Relaxed structures from a DFT study of interstitial Na at the threading edge (a-type) dislocation in GaN (P63mc)

They can include metastable forms and reference structures, such as a clean host or a free molecule. Learned potentials proposed many of the starting structures, and made any amorphous part.

The defect in the dipole's cell (Ga340N340Na, net moment 1 μB), relaxed in r2SCAN:
681
Lattice="27.1075 0 -0.0001 1.6682 27.6389 -0.0003 0 0 10.3674" pbc="T T T"
Ga 19.437 0.179 0.004
Ga 22.795 0.176 0
Ga 16.031 0.359 0.007
Ga 26.214 0.358 0
Ga 2.519 0.549 0
Ga 12.645 0.548 0.003
Ga 5.912 0.707 0.001
Ga 9.266 0.709 0.002
Ga 17.813 2.949 0
Ga 21.127 2.889 -0.001
Ga 14.451 3.113 0
Ga 4.137 3.293 -0.001
Ga 11.048 3.318 -0.001
Ga 7.597 3.473 0.001
Ga 18.039 8.439 -0.001
Ga 21.161 8.378 -0.001
Ga 14.954 8.578 -0.001
Ga 19.643 11.186 0.001
Ga 22.712 11.154 -0.001
Ga 16.609 11.324 0
Ga 21.186 13.924 -0.001
Ga 18.17 14.065 0.001
Ga 22.722 16.629 0.002
Ga 19.708 16.759 0.005
Ga 16.76 17.044 0
Ga 13.766 17.241 0.001
Ga 10.725 17.371 0
Ga 18.417 19.775 0.018
Ga 15.396 19.973 0.005
Ga 12.32 20.108 0.003
Ga 9.205 20.169 0
Ga 17.266 22.643 0.001
Ga 14.055 22.806 0.001
Ga 10.838 22.899 0
Ga 22.783 25.015 0.017
Ga 19.255 25.261 0.019
Ga 26.288 25.257 0
Ga 15.883 25.426 0.004
Ga 9.247 25.644 0
Ga 12.548 25.582 0.002
Ga 21.286 19.235 0.096
Ga 20.331 22.578 0.067
N 18.038 8.448 1.949
N 21.162 8.382 1.948
N 24.295 8.405 1.947
N 27.407 8.522 1.945
N 14.948 8.593 1.947
N 3.339 8.739 1.937
N 11.934 8.811 1.935
N 6.165 9.149 1.891
N 9.12 9.196 1.885
N 19.649 11.202 1.941
N 22.71 11.167 1.939
N 16.618 11.345 1.942
N 25.763 11.251 1.938
N 1.661 11.456 1.936
N 13.627 11.552 1.938
N 4.592 11.774 1.922
N 10.694 11.83 1.921
N 7.637 11.924 1.916
N 21.191 13.947 1.931
N 24.221 13.972 1.93
N 18.185 14.09 1.938
N 27.213 14.173 1.931
N 15.206 14.309 1.94
N 3.066 14.458 1.932
N 12.23 14.529 1.935
N 6.104 14.625 1.93
N 9.184 14.646 1.931
N 22.715 16.672 1.922
N 19.724 16.808 1.932
N 25.686 16.857 1.915
N 16.77 17.066 1.94
N 1.532 17.169 1.933
N 4.567 17.344 1.936
N 13.775 17.261 1.941
N 7.647 17.414 1.938
N 10.73 17.384 1.94
N 21.29 19.481 1.894
N 24.144 19.486 1.874
N 18.394 19.809 1.944
N 27.038 19.879 1.932
N 15.384 19.991 1.945
N 2.981 20.058 1.937
N 12.315 20.117 1.946
N 6.082 20.154 1.942
N 9.204 20.174 1.945
N 20.346 22.533 1.895
N 25.142 22.527 1.891
N 17.229 22.648 1.949
N 28.327 22.716 1.929
N 4.412 22.841 1.946
N 19.439 0.148 1.973
N 22.792 0.144 1.971
N 16.03 0.333 1.97
N 26.215 0.324 1.963
N 2.519 0.518 1.963
N 12.643 0.522 1.967
N 5.911 0.686 1.969
N 9.264 0.691 1.97
N 17.815 2.925 1.966
N 21.127 2.869 1.963
N 24.444 2.909 1.963
N 0.717 3.06 1.962
N 14.449 3.087 1.965
N 4.137 3.259 1.967
N 11.047 3.287 1.969
N 7.595 3.464 1.982
N 19.518 5.627 1.958
N 22.767 5.614 1.957
N 16.255 5.719 1.96
N 26.039 5.681 1.958
N 2.261 5.839 1.962
N 12.939 5.892 1.963
N 5.681 6.112 1.973
N 9.526 6.167 1.973
N 14.037 22.804 1.954
N 7.623 22.907 1.951
N 10.832 22.895 1.953
N 22.781 24.962 1.99
N 19.248 25.24 1.98
N 26.301 25.231 1.965
N 2.599 25.433 1.956
N 15.874 25.408 1.964
N 5.941 25.579 1.959
N 9.245 25.629 1.962
N 12.544 25.567 1.963
Ga 19.463 2.007 2.594
Ga 22.786 2.003 2.592
Ga 16.094 2.167 2.597
Ga 26.166 2.159 2.593
Ga 2.467 2.351 2.596
Ga 12.707 2.36 2.597
Ga 5.896 2.54 2.599
Ga 9.294 2.548 2.599
Ga 21.138 4.715 2.592
Ga 17.866 4.771 2.593
Ga 24.415 4.754 2.591
Ga 0.632 4.892 2.592
Ga 14.554 4.921 2.593
Ga 4.026 5.089 2.598
Ga 11.17 5.123 2.597
Ga 7.586 5.324 2.635
Ga 19.579 7.469 2.594
Ga 22.735 7.455 2.593
Ga 25.89 7.519 2.593
Ga 16.442 7.559 2.594
Ga 1.907 7.659 2.594
Ga 13.347 7.711 2.594
Ga 4.937 7.871 2.595
Ga 10.346 7.92 2.592
Ga 21.17 10.217 2.593
Ga 24.26 10.239 2.592
Ga 18.092 10.286 2.594
Ga 15.054 10.435 2.593
Ga 27.329 10.357 2.592
Ga 3.233 10.575 2.588
Ga 12.063 10.647 2.588
Ga 6.151 10.941 2.588
Ga 9.147 10.978 2.586
Ga 19.651 13.029 2.592
Ga 22.711 12.989 2.59
Ga 25.769 13.076 2.589
Ga 16.633 13.182 2.592
Ga 1.668 13.29 2.586
Ga 13.65 13.394 2.589
Ga 4.628 13.585 2.589
Ga 10.679 13.636 2.59
Ga 7.65 13.719 2.589
Ga 21.183 15.758 2.589
Ga 24.243 15.779 2.589
Ga 18.179 15.92 2.594
Ga 27.246 15.994 2.584
Ga 15.214 16.151 2.591
Ga 3.098 16.283 2.587
Ga 6.124 16.44 2.59
Ga 12.221 16.353 2.592
Ga 9.183 16.462 2.591
Ga 22.69 18.465 2.589
Ga 19.771 18.641 2.593
Ga 25.703 18.645 2.579
Ga 16.832 18.908 2.593
Ga 1.516 19 2.585
Ga 13.815 19.094 2.593
Ga 4.557 19.17 2.588
Ga 7.649 19.239 2.59
Ga 10.746 19.211 2.592
Ga 18.768 21.63 2.569
Ga 26.86 21.71 2.584
Ga 15.59 21.817 2.591
Ga 2.856 21.883 2.584
Ga 12.411 21.948 2.59
Ga 6.035 21.983 2.587
Ga 9.225 22.005 2.589
Ga 20.885 24.224 2.601
Ga 24.639 24.292 2.597
Ga 17.501 24.463 2.591
Ga 28.069 24.527 2.584
Ga 14.168 24.634 2.591
Ga 4.308 24.669 2.586
Ga 7.605 24.742 2.589
Ga 10.879 24.73 2.591
Ga 22.777 26.865 2.594
Ga 19.353 27.057 2.603
Ga 26.216 27.063 2.591
Ga 15.96 27.239 2.596
Ga 2.527 27.26 2.591
Ga 5.916 27.418 2.592
Ga 12.588 27.408 2.594
Ga 9.256 27.473 2.593
Ga 7.657 8.438 2.716
Ga 24.211 21.144 2.673
Na 21.661 21.308 3.13
N 23.719 21.288 4.432
N 24.414 4.771 4.55
N 19.582 7.467 4.541
N 22.735 7.455 4.54
N 25.884 7.519 4.538
N 16.452 7.552 4.539
N 1.89 7.654 4.532
N 13.37 7.697 4.532
N 4.907 7.849 4.523
N 10.386 7.891 4.52
N 7.663 8.146 4.51
N 21.17 10.209 4.535
N 24.264 10.232 4.533
N 18.088 10.272 4.535
N 27.335 10.345 4.531
N 15.05 10.415 4.534
N 3.244 10.557 4.527
N 12.057 10.626 4.527
N 6.168 10.897 4.505
N 9.135 10.937 4.502
N 19.644 13.012 4.529
N 22.715 12.979 4.527
N 25.779 13.067 4.526
N 16.621 13.161 4.532
N 1.684 13.274 4.526
N 13.635 13.37 4.531
N 4.646 13.56 4.52
N 10.666 13.613 4.521
N 7.652 13.697 4.516
N 21.179 15.741 4.518
N 24.244 15.782 4.517
N 18.169 15.9 4.529
N 27.25 15.99 4.522
N 15.201 16.126 4.533
N 3.11 16.264 4.525
N 12.209 16.333 4.531
N 6.13 16.425 4.526
N 9.178 16.446 4.527
N 22.666 18.479 4.504
N 19.757 18.612 4.519
N 25.656 18.681 4.508
N 16.825 18.881 4.533
N 1.503 18.987 4.526
N 13.811 19.077 4.538
N 4.554 19.16 4.532
N 7.646 19.231 4.534
N 10.743 19.201 4.537
N 18.777 21.601 4.535
N 26.743 21.701 4.539
N 2.824 21.883 4.54
N 12.414 21.947 4.547
N 6.026 21.986 4.542
N 9.223 22.007 4.544
N 28.055 24.536 4.549
N 4.301 24.685 4.549
N 19.46 2.024 4.56
N 22.79 2.024 4.558
N 16.1 2.183 4.559
N 26.167 2.19 4.554
N 2.466 2.383 4.558
N 12.709 2.386 4.561
N 5.897 2.562 4.568
N 9.293 2.568 4.569
N 21.139 4.726 4.551
N 17.868 4.783 4.551
N 0.627 4.916 4.55
N 14.563 4.936 4.552
N 4.022 5.117 4.56
N 11.176 5.146 4.561
N 7.591 5.333 4.593
N 15.603 21.812 4.55
N 20.961 24.176 4.575
N 24.624 24.311 4.562
N 17.516 24.476 4.56
N 14.173 24.648 4.555
N 10.88 24.743 4.553
N 7.603 24.755 4.551
N 22.776 26.884 4.569
N 19.369 27.051 4.568
N 26.215 27.092 4.557
N 2.525 27.289 4.554
N 15.963 27.263 4.56
N 5.916 27.442 4.557
N 12.588 27.43 4.56
N 9.256 27.493 4.559
Ga 19.435 0.17 5.188
Ga 22.793 0.171 5.184
Ga 16.038 0.344 5.191
Ga 26.214 0.358 5.185
Ga 2.519 0.55 5.185
Ga 12.646 0.547 5.188
Ga 5.912 0.707 5.185
Ga 9.267 0.709 5.186
Ga 17.814 2.945 5.184
Ga 21.126 2.886 5.183
Ga 24.445 2.935 5.182
Ga 0.717 3.092 5.183
Ga 14.454 3.108 5.184
Ga 4.137 3.293 5.183
Ga 11.049 3.318 5.183
Ga 7.597 3.473 5.185
Ga 19.519 5.635 5.181
Ga 22.765 5.624 5.181
Ga 16.26 5.728 5.179
Ga 26.035 5.695 5.179
Ga 2.255 5.854 5.175
Ga 12.948 5.899 5.173
Ga 5.684 6.136 5.171
Ga 9.523 6.198 5.169
Ga 18.039 8.44 5.183
Ga 21.161 8.379 5.183
Ga 24.293 8.402 5.182
Ga 27.404 8.513 5.182
Ga 14.955 8.578 5.183
Ga 3.334 8.721 5.182
Ga 11.946 8.788 5.18
Ga 6.202 9.093 5.162
Ga 9.096 9.141 5.157
Ga 19.644 11.19 5.184
Ga 22.711 11.158 5.183
Ga 25.769 11.242 5.182
Ga 16.611 11.327 5.183
Ga 1.672 11.439 5.18
Ga 13.62 11.529 5.18
Ga 4.615 11.746 5.175
Ga 10.679 11.801 5.175
Ga 7.642 11.899 5.173
Ga 21.186 13.937 5.184
Ga 24.224 13.969 5.181
Ga 18.175 14.074 5.184
Ga 27.226 14.161 5.179
Ga 15.193 14.286 5.182
Ga 3.087 14.436 5.178
Ga 12.216 14.506 5.181
Ga 6.115 14.608 5.179
Ga 9.18 14.63 5.179
Ga 22.695 16.686 5.177
Ga 19.724 16.799 5.186
Ga 25.682 16.868 5.178
Ga 16.761 17.042 5.185
Ga 1.543 17.149 5.177
Ga 13.767 17.241 5.185
Ga 4.576 17.33 5.181
Ga 7.649 17.403 5.182
Ga 10.725 17.371 5.184
Ga 24.076 19.559 5.162
Ga 18.402 19.781 5.185
Ga 27.018 19.86 5.17
Ga 2.971 20.046 5.18
Ga 15.392 19.975 5.189
Ga 6.079 20.149 5.182
Ga 12.317 20.108 5.187
Ga 9.204 20.169 5.184
Ga 24.984 22.485 5.173
Ga 17.268 22.643 5.197
Ga 28.271 22.707 5.18
Ga 4.396 22.847 5.181
Ga 14.051 22.806 5.187
Ga 7.62 22.914 5.183
Ga 10.837 22.9 5.185
Ga 22.769 24.997 5.193
Ga 19.279 25.201 5.201
Ga 26.291 25.257 5.184
Ga 15.885 25.424 5.189
Ga 2.592 25.457 5.182
Ga 5.941 25.598 5.183
Ga 9.247 25.644 5.184
Ga 12.548 25.583 5.186
Ga 21.253 19.496 5.331
Ga 20.448 22.371 5.352
N 26.211 0.318 7.147
N 2.516 0.514 7.147
N 17.815 2.925 7.149
N 21.127 2.869 7.147
N 24.444 2.909 7.147
N 0.716 3.058 7.146
N 14.45 3.086 7.149
N 19.518 5.627 7.142
N 22.767 5.613 7.141
N 16.255 5.719 7.144
N 26.039 5.681 7.142
N 2.261 5.838 7.145
N 12.939 5.891 7.146
N 18.038 8.448 7.132
N 21.162 8.382 7.132
N 24.295 8.406 7.131
N 27.407 8.522 7.129
N 14.948 8.593 7.13
N 3.338 8.74 7.121
N 11.934 8.81 7.119
N 6.165 9.149 7.074
N 9.12 9.196 7.068
N 19.649 11.201 7.125
N 22.71 11.167 7.123
N 16.618 11.345 7.126
N 25.763 11.252 7.121
N 1.66 11.46 7.12
N 13.627 11.552 7.122
N 4.591 11.775 7.106
N 10.694 11.83 7.105
N 7.637 11.924 7.1
N 21.19 13.946 7.116
N 24.221 13.973 7.112
N 18.184 14.09 7.121
N 27.209 14.183 7.116
N 15.206 14.31 7.124
N 3.065 14.46 7.115
N 12.23 14.529 7.118
N 6.103 14.626 7.114
N 9.184 14.647 7.115
N 22.712 16.664 7.094
N 19.726 16.809 7.115
N 25.674 16.885 7.108
N 16.77 17.067 7.126
N 1.529 17.172 7.117
N 4.565 17.345 7.12
N 13.775 17.261 7.125
N 7.646 17.414 7.122
N 10.729 17.385 7.124
N 24.107 19.545 7.076
N 18.398 19.807 7.119
N 27.025 19.877 7.108
N 15.387 19.99 7.129
N 2.97 20.056 7.121
N 12.316 20.117 7.13
N 6.077 20.154 7.126
N 9.203 20.174 7.129
N 24.978 22.472 7.125
N 17.271 22.629 7.149
N 28.261 22.694 7.129
N 4.391 22.836 7.133
N 14.047 22.8 7.14
N 7.617 22.906 7.136
N 10.834 22.893 7.138
N 26.286 25.214 7.147
N 2.588 25.423 7.141
N 5.937 25.575 7.143
N 9.244 25.627 7.146
N 12.546 25.565 7.147
N 22.791 0.143 7.154
N 19.439 0.15 7.157
N 16.033 0.328 7.153
N 12.645 0.519 7.152
N 5.91 0.685 7.153
N 9.264 0.69 7.154
N 4.135 3.258 7.151
N 11.047 3.286 7.153
N 7.595 3.463 7.165
N 5.68 6.111 7.157
N 9.526 6.166 7.157
N 21.301 19.537 7.175
N 20.456 22.475 7.193
N 22.776 24.974 7.168
N 19.263 25.221 7.16
N 15.882 25.4 7.15
Ga 22.678 18.457 7.743
Ga 19.462 2.007 7.777
Ga 22.787 2.003 7.775
Ga 16.095 2.164 7.778
Ga 26.165 2.155 7.776
Ga 2.465 2.348 7.779
Ga 12.708 2.357 7.781
Ga 5.896 2.538 7.783
Ga 9.294 2.546 7.783
Ga 21.138 4.715 7.776
Ga 17.865 4.771 7.776
Ga 24.415 4.754 7.775
Ga 0.632 4.891 7.776
Ga 14.554 4.92 7.776
Ga 4.025 5.088 7.782
Ga 11.17 5.122 7.781
Ga 7.586 5.323 7.819
Ga 19.579 7.469 7.777
Ga 22.736 7.455 7.776
Ga 25.89 7.519 7.776
Ga 16.441 7.559 7.777
Ga 1.906 7.659 7.778
Ga 13.347 7.711 7.778
Ga 4.936 7.872 7.779
Ga 10.346 7.92 7.776
Ga 21.17 10.217 7.776
Ga 24.261 10.24 7.775
Ga 18.091 10.285 7.777
Ga 15.054 10.435 7.776
Ga 27.328 10.358 7.775
Ga 3.232 10.576 7.772
Ga 12.062 10.647 7.771
Ga 6.15 10.941 7.771
Ga 9.146 10.978 7.769
Ga 19.65 13.028 7.774
Ga 22.712 12.99 7.772
Ga 25.769 13.078 7.771
Ga 16.633 13.182 7.774
Ga 1.664 13.295 7.77
Ga 13.65 13.394 7.772
Ga 4.627 13.585 7.772
Ga 10.679 13.637 7.773
Ga 7.649 13.719 7.772
Ga 21.183 15.758 7.767
Ga 24.241 15.782 7.764
Ga 18.181 15.922 7.769
Ga 27.235 16.011 7.766
Ga 15.214 16.153 7.774
Ga 3.094 16.285 7.771
Ga 6.122 16.441 7.773
Ga 12.221 16.353 7.775
Ga 9.182 16.462 7.774
Ga 19.785 18.65 7.756
Ga 25.661 18.696 7.76
Ga 16.842 18.912 7.774
Ga 1.499 19.005 7.767
Ga 13.818 19.094 7.776
Ga 4.55 19.172 7.771
Ga 7.646 19.24 7.773
Ga 10.746 19.212 7.775
Ga 18.857 21.604 7.759
Ga 26.734 21.687 7.757
Ga 15.613 21.815 7.766
Ga 2.819 21.879 7.765
Ga 12.416 21.947 7.773
Ga 6.024 21.983 7.77
Ga 9.223 22.005 7.773
Ga 20.923 24.198 7.775
Ga 24.609 24.285 7.774
Ga 17.521 24.451 7.767
Ga 28.053 24.513 7.769
Ga 14.173 24.631 7.773
Ga 4.301 24.665 7.77
Ga 7.603 24.74 7.773
Ga 10.88 24.729 7.774
Ga 22.774 26.868 7.775
Ga 19.357 27.044 7.773
Ga 26.21 27.053 7.774
Ga 15.964 27.233 7.777
Ga 2.522 27.253 7.774
Ga 5.914 27.415 7.775
Ga 12.589 27.406 7.777
Ga 9.256 27.472 7.777
Ga 7.656 8.438 7.9
Ga 23.754 21.208 7.88
N 19.461 2.03 9.743
N 22.791 2.027 9.741
N 16.096 2.192 9.741
N 26.167 2.189 9.737
N 2.466 2.383 9.741
N 12.708 2.387 9.744
N 21.139 4.728 9.734
N 17.868 4.785 9.735
N 24.415 4.772 9.733
N 0.628 4.916 9.734
N 14.561 4.939 9.735
N 4.022 5.117 9.743
N 11.176 5.146 9.744
N 19.582 7.467 9.724
N 22.735 7.455 9.724
N 25.885 7.519 9.721
N 16.451 7.553 9.722
N 1.891 7.652 9.716
N 13.369 7.697 9.716
N 4.907 7.848 9.707
N 10.386 7.891 9.703
N 7.663 8.146 9.694
N 21.17 10.207 9.718
N 24.266 10.229 9.717
N 18.087 10.27 9.719
N 27.338 10.342 9.714
N 15.049 10.414 9.717
N 3.245 10.557 9.71
N 12.056 10.627 9.71
N 6.169 10.896 9.689
N 9.135 10.938 9.685
N 19.641 13.008 9.712
N 22.717 12.974 9.71
N 25.787 13.059 9.708
N 16.617 13.157 9.715
N 1.686 13.274 9.709
N 13.634 13.37 9.714
N 4.647 13.56 9.704
N 10.666 13.613 9.704
N 7.652 13.697 9.699
N 21.181 15.73 9.703
N 24.264 15.757 9.696
N 18.158 15.889 9.708
N 27.254 15.991 9.703
N 15.2 16.128 9.717
N 3.112 16.264 9.709
N 12.209 16.334 9.714
N 6.131 16.425 9.709
N 9.178 16.447 9.711
N 22.733 18.404 9.662
N 19.733 18.582 9.688
N 25.66 18.687 9.689
N 16.838 18.888 9.719
N 1.502 18.988 9.711
N 13.815 19.078 9.721
N 4.554 19.161 9.715
N 7.647 19.232 9.718
N 10.744 19.201 9.72
N 23.585 21.301 9.726
N 18.825 21.589 9.726
N 26.718 21.692 9.711
N 15.614 21.81 9.729
N 2.817 21.882 9.72
N 12.419 21.947 9.73
N 6.024 21.986 9.725
N 9.224 22.007 9.728
N 20.954 24.266 9.749
N 24.616 24.316 9.743
N 17.523 24.478 9.744
N 28.05 24.537 9.733
N 14.175 24.647 9.739
N 4.299 24.685 9.733
N 10.881 24.742 9.736
N 7.603 24.755 9.734
N 19.362 27.081 9.743
N 26.214 27.092 9.739
N 2.524 27.288 9.737
N 15.964 27.264 9.743
N 5.915 27.441 9.74
N 12.588 27.43 9.743
N 9.256 27.492 9.742
N 5.897 2.562 9.751
N 9.292 2.568 9.752
N 7.591 5.333 9.777
N 22.779 26.895 9.754
Ga 6.202 9.093 10.346
Ga 9.096 9.141 10.341
Ga 24.079 19.562 10.325
Ga 24.968 22.476 10.313
Ga 28.259 22.703 10.342
Ga 24.446 2.936 10.366
Ga 0.717 3.092 10.366
Ga 19.519 5.636 10.365
Ga 22.766 5.624 10.364
Ga 16.259 5.729 10.363
Ga 26.036 5.694 10.362
Ga 2.255 5.853 10.359
Ga 12.947 5.901 10.357
Ga 5.684 6.136 10.354
Ga 9.522 6.198 10.352
Ga 24.294 8.401 10.366
Ga 27.405 8.512 10.366
Ga 3.334 8.721 10.365
Ga 11.946 8.788 10.364
Ga 25.772 11.236 10.366
Ga 1.673 11.439 10.362
Ga 13.62 11.53 10.364
Ga 4.616 11.746 10.359
Ga 10.678 11.802 10.359
Ga 7.642 11.899 10.357
Ga 24.233 13.952 10.365
Ga 27.228 14.161 10.36
Ga 15.192 14.286 10.365
Ga 3.088 14.436 10.361
Ga 12.216 14.507 10.365
Ga 6.115 14.609 10.362
Ga 9.18 14.63 10.363
Ga 25.686 16.868 10.35
Ga 1.545 17.15 10.36
Ga 4.576 17.33 10.364
Ga 7.649 17.403 10.365
Ga 27.017 19.863 10.352
Ga 2.971 20.047 10.362
Ga 6.079 20.149 10.365
Ga 4.393 22.846 10.361
Ga 7.62 22.914 10.365
Ga 2.59 25.456 10.365
Ga 5.94 25.597 10.366
